DFT results

We ran DFT (r2SCAN) on a Zn atom (with a share of the trapped electrons; neighbours O at 2.01, 2.05 and 2.09 Å; nearest metal In at 2.77 Å; 3.52 Å from the defect) at interstitial H (charge -1; as a hydroxyl; nearest metals Zn at 2.5 Å, In at 2.5 Å, Zn at 2.5 Å, Zn at 2.6 Å and In at 2.7 Å) in amorphous In-Ga-Zn-O (In:Ga:Zn = 2:1:3) (remark: a learned potential made the glass; it may ionize in a larger cell; metals trap two of the electrons, and in HSE06 such forms are almost never as stable as charge +1) and found that its increase in s-electron count within the atomic sphere relative to the same atom without the defect is 0.06.